DFT results

a-InGaO (In:Ga = 3:1), O atom (bonded to 2 In and 1 Ga; 2.83 Å from the defect) at interstitial H (charge +1; as a hydroxyl; nearest metals In at 2.7 Å, In at 2.7 Å, In at 2.8 Å, Ga at 3.1 Å and In at 3.5 Å) | r²SCAN (remark: not checked against measurements; a learned potential made the glass; without the cell's charged background, about 0.2 eV higher per unit of positive charge; with the core hole its sign may differ) | initial-state O 1s core-level shift (CLS) from the mean O binding energy in the defect-free film -0.07 eV | initial-state O 1s core-level binding energy shift relative to the same atom in the defect-free structure 0.09 eV
m-HfO2(001) on a-SiO2, O atom (bonded to 4 Hf at 2.08 to 2.20 Å; 2.7 Å from the defect's centre; 5.2 Å into the monoclinic HfO2 from the interface) at an O vacancy (charge -2; 5.9 Å into the monoclinic HfO2 from the interface) in a stack | PBEsol ΔSCF on HSE06 geometries (remark: atoms' shifts narrowly missed their lab check; one small model of the interface) | O 1s BE shift vs. the mean BE inside defect-free m-HfO2 -0.16 eV | O 1s ΔBE, initial-state part (ref. mean line inside defect-free m-HfO2) -0.02 eV | final-state contribution to the O 1s core-level shift relative to the average line inside defect-free monoclinic HfO2 -0.14 eV